Within LDA+SOC, 2H-WTe2 (space group P63/mmc) is found to have a c33 of 52.94 GPa, a c44 of 26.70 GPa and a polycrystalline Poisson's ratio ν (Hill average) of 0.166.
Cd2SeTe (space group P-4m2, no. 115) was studied in PBEsol, where its c33 equals 56.30 GPa, its c44 equals 20.22 GPa, its polycrystalline Poisson's ratio ν (Hill average) equals 0.358, its isotropic aggregate VP equals 3.382 km s⁻¹, its vt (polycrystal) equals 1.589 km s⁻¹ and its Debye temperature ΘD from the average sound velocity equals 169.3 K.
cristobalite-type BPO4 was studied in PBEsol, where its c33 equals 159.6 GPa, its c44 equals 62.17 GPa, its polycrystalline Poisson's ratio ν (Hill average) equals 0.111, its isotropic aggregate VP equals 7.047 km s⁻¹, its vt (polycrystal) equals 4.663 km s⁻¹ and its Debye temperature ΘD from the average sound velocity equals 690.4 K.
In2AlP3 (space group P3m1, no. 156) (constrained to the In2AlAs3 lattice) was studied in PBE, where its c33 equals 91.54 GPa, its c44 equals 28.98 GPa, its polycrystalline Poisson's ratio ν (Hill average) equals 0.166, its isotropic aggregate VP equals 4.766 km s⁻¹, its vt (polycrystal) equals 3.017 km s⁻¹ and its Debye temperature ΘD from the average sound velocity equals 327.5 K.
Within r2SCAN+rVV10, anti-Ruddlesden–Popper Ca4Bi2O is found to have a c33 of 91.28 GPa, a c44 of 28.46 GPa, a polycrystalline Poisson's ratio ν (Hill average) of 0.223, an isotropic aggregate VP of 4.252 km s⁻¹, a vt (polycrystal) of 2.538 km s⁻¹ and a Debye temperature ΘD from the average sound velocity of 282.0 K.
In2ScAlO6 (space group P4/mmm, no. 123) was studied in PBEsol, where its c33 equals 261.7 GPa, its c44 equals 37.20 GPa, its polycrystalline Poisson's ratio ν (Hill average) equals 0.346, its isotropic aggregate VP equals 6.431 km s⁻¹, its vt (polycrystal) equals 3.117 km s⁻¹ and its Debye temperature ΘD from the average sound velocity equals 464.1 K.
Within PBEsol, LiOsO3 (space group R-3c, no. 167) is found to have a c33 of 229.9 GPa and a c44 of 115.1 GPa.
GaP (space group P63mc, no. 186) (constrained to the InP lattice) was studied in r2SCAN+D3(BJ), where its c33 equals 88.34 GPa, its c44 equals 36.72 GPa, its polycrystalline Poisson's ratio ν (Hill average) equals -0.008, its isotropic aggregate VP equals 4.913 km s⁻¹, its vt (polycrystal) equals 3.488 km s⁻¹ and its Debye temperature ΘD from the average sound velocity equals 383.2 K. When unstrained GaP (F-43m) is measured, the longitudinal speed of sound is 6.32 km/s (298 K) and the transverse speed of sound is 3.75 km/s. When unstrained GaP (zincblende, F-43m) is measured, the Poisson's ratio is 0.307 and the Debye temperature is 450 K.